Simulation summary

gaseous Co(acac)3 (name: tris(acetylacetonato)cobalt) was studied in ωB97X-D3(BJ), where its Co-O distance (center to ligand) equals 1.883 Å, its smallest O-Co-O angle equals 88 degrees and its largest O-Co-O angle equals 174 degrees.
the gas-phase conversion of Co(CH2CHCH2)(CO)3 to Co(CH3O)(CO)3 via protonolysis by CH3OH with release of CH3CHCH2 was studied in ωB97X-D3(BJ), where its Co-O distance (new bond in the first product) equals 1.79 Å, its Co-O Mayer bond order (new bond in the first product) equals 0.85, its Hirshfeld charge on the Co in the first product equals 0.11 e, its H-C distance (new bond in the second product) equals 1.10 Å and its H-C Mayer bond order (new bond in the second product) equals 0.96.
Within ωB97X-D3(BJ), gaseous CoOBr2 (name: dibromooxocobalt) is found to have a Co-O distance of 1.564 Å, a Co-Br distance (center to ligand) of 2.217 Å, a Br-Co-Br angle of 145 degrees, a smallest Br-Co-O angle of 107 degrees and a largest Br-Co-O angle of 108 degrees.
Within ωB97X-D3(BJ), gaseous CoOBr2⁺ (quintet, rearranged, cation of: dibromooxocobalt) is found to have a Co-O distance of 1.903 Å and a shortest Co-Br distance of 2.191 Å.
Within ωB97X-D3(BJ), gaseous CoO⁻ (quintet, anion of: cobalt monoxide) (remark: a ground state's spin is unsure) is found to have a Co-O distance of 1.666 Å.
gaseous Co(O)H2⁺ (triplet, rearranged, cation of: dihydridooxocobalt) was studied in ωB97X-D3(BJ), where its Co-O distance equals 2.024 Å and its shortest Co-H distance equals 2.706 Å.
gaseous CoOF2 (name: difluorooxocobalt) was studied in ωB97X-D3(BJ), where its Co-O distance equals 1.561 Å, its Co-F distance (center to ligand) equals 1.710 Å, its F-Co-F angle equals 147 degrees and its F-Co-O angle equals 106 degrees.
Within PBE0-D3(BJ), gaseous Co(dmae)2 (dmae: 2-dimethylaminoethoxo) is found to have a Co-O distance (centre to ligand) of 1.822 Å, a Co-N distance (centre to ligand) of 1.972 Å, an intrinsic atomic orbital charge on the central Co of 0.93 e and a Bader charge on the central Co of 1.05 e.
Within ωB97X-D3(BJ), gaseous CoOBr2⁻ (quintet, anion of: dibromooxocobalt) is found to have a Co-O distance of 1.641 Å, a Co-Br distance (center to ligand) of 2.373 Å, a Br-Co-Br angle of 117 degrees and a Br-Co-O angle of 121 degrees.